[DFT-r2SCAN] orthorhombic ordered In0.75Ga0.25Te (space group Pmmm): volume = 29.2 Å³ per atom